DFT results

optB88-vdW//rev-vdW-DF2 gives the surface reaction CH3NC(CH3)NCH2_ads → CH3NC(CH3)NCH_ads + H_ads on single-crystal Ir(111) (remark: the same calculation in rev-vdW-DF2 missed its lab check) an Ea from the adsorbed reactant of 0.87 eV and a transition-state energy referenced to the vapour-phase reactant of -2.36 eV. r²SCAN with semicore states gives a Zn atom (bonded to 4 O at 1.93 to 2.01 Å) in amorphous multicomponent oxide with In, Ga and Zn cations in a mole ratio of 1:1:2 (sample 6, generated by quenching, no defect introduced) (remark: such values missed their lab check; a learned potential made the glass) a ⁶⁷Zn quadrupolar coupling constant C_Q of 24.7 MHz. LAK on r²SCAN geometries gives an In atom (bonded to 5 O at 2.07 to 2.25 Å) in amorphous In-Ga oxide (In:Ga = 1:2) (defect-free, quenched sample 2) (remark: such values missed their lab check, which had only other elements; a learned potential made the glass) a ¹¹⁵In C_Q of -261 MHz. hybrid DFT (HSE06) predicts that an N vacancy close to the Si3N4/GaN interface for the two polar orientations of GaN (N-face (000-1) GaN/a-Si3N4 interface 2, site 4.0 Å into the Si3N4, bonded to 3 Si) (remark: one site in one model; the defect moves or rebonds away from this site; this method missed its lab check) has an effective correlation energy U (negative for negative-U behavior), charge state 0 of -1.08 eV. CCSD(T)//PBE0-D3(BJ) gives the gas-phase reaction Ir(EtCp)(cod) → Ir(EtCp) + cod (cod: 1,5-cyclooctadiene) (remark: not checked against measurements) a bond-breaking enthalpy at 298 K of 506.8 kJ mol⁻¹. hybrid DFT (HSE06) predicts that Fe on Cd's site in zinc-blende CdTe (F-43m) (with the pure elements as reservoirs) (remark: a hybrid suits this metal reservoir poorly; not checked against measurements) has a defect formation energy E^f for a mid-gap Fermi level of 0.40 eV, a q minimizing the formation energy E_f(q) at EF = Eg/2 above the VBM of 0.00 e and a defect formation energy at the valence band maximum (q = 0) of 0.40 eV. transition-state theory on HSE06-D3(BJ)//r²SCAN+rVV10 predicts that MoCl5 adsorbed on a full inhibitor layer of methanesulfonic acid (bound by MeSO3H + NH2* → CH3SO3* + NH3; 3.4 per nm²) on a-Si3N4 surface bearing 4.3 NH2 groups and 4.3 NH groups per nm² (surface cell area 1.16 nm²) (remark: not checked against measurements; one patch of a glass that a learned potential made; the slab has a lower form; with estimated vibrations) has a log10 k_des (k_des in s⁻¹) for desorption of the intact molecule at 250 °C of 11.0 and a log10 k_des (k_des in s⁻¹) for desorption of the intact molecule at 400 °C of 12.8. r²SCAN+rVV10 gives FE Hf0.5Zr0.5O2(001) (Pca2_1) between Co-terminated CoSi2(001) plates with no voltage across them (8 cation planes thick, ordered alloy, fluorite-type CoSi2 strained to fit the film, abrupt single-domain model, polarization counted from cubic fluorite, polarized from bottom to top, with one O vacancy in the outermost layer at the top interface, one per 53 Å², neutral cell) (remark: not checked against measurements; the electrode is strained by up to 5.1%) a nearest Zr-to-vacancy distance (relaxed) of 1.96 angstrom, a nearest O-to-vacancy distance (relaxed) of 2.38 angstrom, a nearest Hf-to-vacancy distance (relaxed) of 2.09 angstrom and a nearest Co-to-vacancy distance (relaxed) of 1.73 angstrom. RPBE//PBE0-D3(BJ) predicts that the gas-phase reaction SiBr2(CH3)2 → SiBr(CH2)(CH3) + HBr (remark: not checked against measurements) has an enthalpy of reaction at 298 K of 283.9 kJ mol⁻¹. HSE06 on r²SCAN geometries gives a Zn atom (bonded to 4 O; 4.00 Å from the defect) at an O vacancy (charge 0; the missing O was bonded to 1 In, 1 Ga and 2 Zn; nearest metals In at 1.7 Å, Zn at 1.9 Å, Zn at 2.1 Å, Ga at 2.6 Å and In at 3.3 Å) in InGaZnO4 with an amorphous structure (remark: such values missed their lab check; a learned potential made the glass) a ⁶⁷Zn quadrupolar coupling constant C_Q of 16.2 MHz. RPBE on rescaled r²SCAN geometries predicts that a free-standing 0.95 nm diameter [001] nanowire of TiAl (P4/mmm) (indices of the four-atom cell, 18 atoms per repeat, as Al9Ti9, in a competing spin state with moments of up to 1.05 μB that sum to 3.91 μB) (remark: not checked against measurements; another spin state competes) has a G_ball/A (300 K, transport along the wire) of 0.371 ×10¹⁵ S/m². DFT (PBEsol) predicts that B solute at the Σ7(21-30)[0001] STGB in hcp Ru (1 solute atom per 0.61 nm²) (remark: only its sign in r2SCAN was checked against measurements; the host has moments that may be an artifact) has a free-surface minus interface segregation energy per solute atom (Rice-Wang, negative = embrittling), with the most stable site on either fracture surface of 0.09 eV. r²SCAN+rVV10 predicts that ZrCp2Me2 adsorbed on bare Cu(111) (adsorbed as the whole molecule, 1.14 per square nanometre) has a net charge of the adsorbed species by Bader partitioning of 0.04 e and a work function shift upon adsorption of -1.10 eV. r²SCAN+rVV10 gives wz-Al0.83Sc0.17N with a cation-site Gd concentration of 8.33% (fully relaxed, single Al36Sc8Gd4N48 SQS) an effective number of nearest neighbors of N of 3.7 and a d_mean(N), bond length of 1.937 angstrom. binary-encounter-Bethe (BEB) theory on Hartree-Fock orbitals with an ωB97M-V threshold gives gaseous HfCl4(SMe2) (name: tetrachloro(dimethyl sulfide)hafnium) (remark: not checked against measurements; Hartree-Fock's electronic state may differ from DFT's) a k_ion (Maxwellian electrons, kBT = 2 eV) of 3.7e-16 m³/s, a k_ion (Maxwellian electrons, kBT = 3 eV) of 3.8e-15 m³/s, a k_ion (Maxwellian electrons, kBT = 5 eV) of 2.9e-14 m³/s and a k_ion (Maxwellian electrons, kBT = 10 eV) of 1.6e-13 m³/s. hybrid DFT (HSE06) gives interstitial Cl in MgO (Fm-3m) (in the lowest form on its migration path) (remark: not checked against measurements) a relaxation volume in charge state +1 with the Fermi level at the valence band maximum of 27.4 Å3 and a charge-state +1 relaxation volume, Fermi level pinned to the conduction band edge of 37.7 Å3. PBEsol on r²SCAN+rVV10 geometries predicts that an isolated slab with 6 metal-atom layers built from bulk ferroelectric Pca21 ZrO2 in the (011) orientation (polar axis along c, 3 H2O adsorbed on each surface and 1 H⁺ transferred from the positive to the negative surface per 38 Å² cell) (remark: not checked against measurements) has a γ_surf (mean of both faces, relative to the crystal and free H2O at 0 K) of -0.2 J/m2, an energy with respect to the bulk monoclinic (P21/c) phase and isolated H2O at 0 K of -21.3 meV per cation and a ΔE_bulk of the parent phase relative to the m-phase (P21/c) of 52.3 meV per cation. r²SCAN-D4//ωB97X-D3(BJ) gives the gas-phase dissociation Fe(chd)(CO)2 → Fe(CO)2 + chd (chd: 1,3-cyclohexadiene) (remark: not checked against measurements; a ground state's spin is unsure) a BDE at 0 K of 2.71 eV. RPBE on r²SCAN geometries predicts that one impact of a neutral 25 eV H atom on bare (100) face of Si with tilted dimers in p(2×2) periodicity (incident perpendicular to a 0 K slab, targeted 0.1 Å from the uppermost Si atom, undeflected path passing 0.10 Å from a top Si atom and 1.82 Å from one 1.4 Å below the top, at the instant of peak force on the projectile) (remark: not checked against measurements; the pseudopotentials make the closest collision's repulsion too low; one trajectory, not a mean) has a relative potential energy (reference: substrate at rest, projectile far from the surface) of 24.07 eV. r²SCAN+rVV10 predicts that the reaction Si-O + H2 → Si-H + H-O of one molecule with one Si-O bond in SiO2 glass with six Si atoms per OH group (represented by Si36O75H6) (unreacted molecule beside one Si–O bond (1.64 Å, chosen for a low saddle-point energy), Si under attack 4-fold coordinated by O, leaving O 2-fold by Si at 120° to the bond) (remark: the glass is a bond-switching model) has a Si(attacked)–O(leaving) distance of 1.64 angstrom, a distance of the molecule's attacking hydrogen atom from the attacked silicon atom of 5.68 angstrom, an attacking hydrogen–transferred hydrogen separation of 0.75 angstrom and a r(leaving O···transferred H) of 5.42 angstrom. r²SCAN-D4//PBE0-D3(BJ) gives the gas-phase reaction Cl2 → 2 Cl (remark: not checked against measurements) an enthalpy of reaction at 298 K of 242.1 kJ mol⁻¹. HSE06-D3(BJ)//r²SCAN+rVV10 predicts that the reaction O-H* + Ru(tmm)(CO)3 → O-Ru(CO)3(tmm·H)* (Ru(tmm)(CO)3 = tricarbonyl(trimethylenemethane)ruthenium) at a full inhibitor layer of butanethiol (bound by BuSH + OH* → C4H9S* + H2O; 3.1 per nm²), less one molecule per cell, on amorphous Ta2O5 surface with an OH density of 4.7 nm⁻² (surface cell area 1.27 nm²) (remark: not checked against measurements; one patch of a glass that a learned potential made; the slab has a lower form) has a final-state energy with products adsorbed, relative to reactants at infinite separation of -0.99 eV. r²SCAN+rVV10 gives a Mo atom (bonded to 2 O and 2 Cl, and to O and Mo of the surface) of intact adsorbed MoO2Cl2 on Mo(110), with half a layer of O in threefold hollows (2×1) (coverage 0.89 per nm²) (remark: partly dissociated, with a bond stretched by over 18%) a height above the topmost non-hydrogen atom of the adsorbate-free surface of 1.3 angstrom. PBE0-D3(BJ)/SMD//B3LYP-D4 with 12 explicit outer waters predicts that the aqueous half-reaction [Ir(NH3)6]⁴⁺ + e⁻ ⇌ [Ir(NH3)6]³⁺ (remark: the method's mean absolute error on like measurements is 0.19 V) has an E° vs SHE of 2.47 V. HSE06 (partly with r²SCAN force constants) + T-matrix and Boltzmann transport gives a germanium-for-aluminum substitution in zinc-blende aluminum phosphide (F-43m) (1×10²⁰ cm⁻³ of defects in the +1 charge state, neglecting phonon-carrier scattering) (remark: the same calculation in r2SCAN missed its lab check on dopants that give free carriers; the defect's scattering is probably a little low) a phonon thermal conductivity at 300 K with defect-induced force-constant changes but no mass difference of 93.9 W/mK. ωB97M-V//ωB97X-D3(BJ) gives the gas-phase dissociation Si(allyl)Cl3 → SiCl3 + allyl (remark: not checked against measurements) a BDE at 0 K of 3.36 eV. HISS predicts that a technetium-for-gallium substitution in beta-gallium oxide (C2/m) (Ga site type: 4 × O at mean 1.84 Å, spin polarization 1 μB at q = +3 and 2 μB at q = +2, metastable minimum used for q = +2) (remark: the host also self-traps holes; such values missed their lab check) has a classical (Franck-Condon) emission energy for radiative hole capture at charge +2 of 0.14 eV and a vertical photoionization energy for hole emission from charge state +3 of 2.59 eV. a mean-field microkinetic model on rev-vdW-DF2 (worse than guessing on published processes) gives thermal ALD of CoAl on Al/Co-terminated CoAl(110) from CoH(PF3)4, then Al(CH3)2Cl, then H2 (doses: 10 Pa for 2 s then 100 Pa for 10 s then 100 Pa for 10 s, with 5 s purges) (remark: this model missed its lab check; growth from the precursor alone may be false; no growth of CoAl, with solid AlF3 favoured; that may be false, as this functional puts deposition too far uphill; not yet steady) a net GPC (Al, 100 °C) of 0.15 atoms/nm², a net GPC (Co, 100 °C) of 0.00 atoms/nm², a net GPC (Al, 200 °C) of 0.0084 atoms/nm² and a net GPC (Co, 200 °C) of 0.0083 atoms/nm². DFT (r2SCAN) predicts that the Σ29 (520)[001] symmetric tilt grain boundary in bcc W has a distance from the center of the largest interstitial hole to the nearest nucleus of 2.19 angstrom. r²SCAN-D4//ωB97X-D3(BJ) gives the gas-phase dissociative ionization e⁻ + GeEtCl3 → GeCl3⁺ + C2H5 + 2 e⁻ (remark: not checked against measurements) a thermochemical threshold at 0 K of 11.53 eV. DFT (r2SCAN) predicts that a sulfur-for-oxygen substitution next to the oxygen vacancy in m-hafnium oxide (q = +2, 3-fold coordinated O site, host O–Hf bond lengths 2.04–2.14 Å) (remark: such values missed their lab check) has an initial-state O 1s BE shift vs. pristine bulk (one atom at 3.6 Å from the defect center, lower-valued of 2 distinct environments there) of 0.54 eV, an O 1s BE shift vs. defect-free bulk in the initial-state approximation (single atom 3.6 Å from the defect centre, higher-valued of 2 environments at this distance) of 0.82 eV, an initial-state O 1s BE shift vs. pristine bulk (one atom at 3.7 Å from the defect center, lower-valued of 2 distinct environments there) of 0.53 eV, an O 1s BE shift vs. defect-free bulk in the initial-state approximation (single atom 3.7 Å from the defect centre, higher-valued of 2 environments at this distance) of 0.61 eV, an initial-state O 1s core-level shift ΔEB with respect to the perfect crystal for the atom at 3.9 Å from the defect centre of 0.63 eV and an initial-state O 1s core-level shift ΔEB with respect to the perfect crystal for the atom at 4.0 Å from the defect centre of 0.42 eV. RPBE//rev-vdW-DF2 predicts that the reaction Ni(CH3C(O)CHC(CH2)O)(acac)* → Ni(acac)* + CH3C(O)CHC(CH2)O* on Ni/Si-terminated NiSi(111) (acac: acetylacetonate) (remark: close to its periodic image, so may depend on the cell's size; the surface itself rearranges; the barrier may be too low, as DFT didn't follow the whole path) has an Ea from the adsorbed reactant of 0.44 eV.